Simulation summary

HSE06 gives Bi3ScMo2O12 (space group C2/c, no. 15) an electron complexity factor (HSE06) of 1.5, a HSE06 conduction-band effective mass in the light-mass direction of 2.39 m₀, a me* (HSE06, heaviest direction) of 25.34 m₀, a HSE06 minimum direct CB1–CB2 splitting near the CBM of 0.00 eV, an assured electron complexity factor (HSE06) of 1.5 and an assured DOS mass md* for electrons from HSE06 of 6.26 m₀.
HSE06 gives Ba2YInSe5 (space group Cmc21, no. 36) an electron complexity factor (HSE06) of 1, a HSE06 conduction-band effective mass in the light-mass direction of 0.17 m₀, a me* (HSE06, heaviest direction) of 0.50 m₀, a HSE06 minimum direct CB1–CB2 splitting near the CBM of 0.54 eV, an assured electron complexity factor (HSE06) of 1 and an assured DOS mass md* for electrons from HSE06 of 0.27 m₀.
HSE06 predicts that AgIn5Te8 (space group P-42m, no. 111) has an electron complexity factor (HSE06) of 0.9, a HSE06 conduction-band effective mass in the light-mass direction of 0.12 m₀, a me* (HSE06, heaviest direction) of 0.16 m₀, a HSE06 minimum direct CB1–CB2 splitting near the CBM of 0.06 eV, an assured electron complexity factor (HSE06) of 0.9 and an assured DOS mass md* for electrons from HSE06 of 0.12 m₀.
HSE06 predicts that Ga2SiTe (space group I-42d, no. 122) has an electron complexity factor (HSE06) of 3.7, a HSE06 conduction-band effective mass in the light-mass direction of 0.31 m₀, a me* (HSE06, heaviest direction) of 0.72 m₀, a HSE06 minimum direct CB1–CB2 splitting near the CBM of 0.00 eV, an assured electron complexity factor (HSE06) of 3.1 and an assured DOS mass md* for electrons from HSE06 of 0.64 m₀.
HSE06 predicts that ZnGaAsS (space group R3m) has an electron complexity factor (HSE06) of 0.9, a HSE06 conduction-band effective mass in the light-mass direction of 0.14 m₀, a me* (HSE06, heaviest direction) of 0.14 m₀, a HSE06 minimum direct CB1–CB2 splitting near the CBM of 0.62 eV, an assured electron complexity factor (HSE06) of 0.9 and an assured DOS mass md* for electrons from HSE06 of 0.13 m₀.
HSE06 predicts that Cd2SnSiAs4 (space group I-4, no. 82) has an electron complexity factor (HSE06) of 0.9, a HSE06 conduction-band effective mass in the light-mass direction of 0.07 m₀, a me* (HSE06, heaviest direction) of 0.07 m₀, a HSE06 minimum direct CB1–CB2 splitting near the CBM of 0.97 eV, an assured electron complexity factor (HSE06) of 0.9 and an assured DOS mass md* for electrons from HSE06 of 0.06 m₀.